First-principles data

## rhombohedral Hg$_{2}$Zn$_{3}$S$_{5}$ (R3m)
M08-SO results
theoretical band gap: 3.2 eV